Compound; Space group; Method; ρ [g/cm^3]; Formation energy with respect to competing phases [meV atom⁻¹]; Energy of cohesion [eV per atom]; lab value
monoclinic Ca2 Ir1 O6 Sn1; P2₁/c, #14; r2SCAN; 6.77; 57; 5.28; -
aragonite-type LaBO₃; -; r2SCAN; 5.30; -69; 7.07; LaBO3 (high-temperature monoclinic, P21/m): density = 5.06 g/cm³ (directly measured density)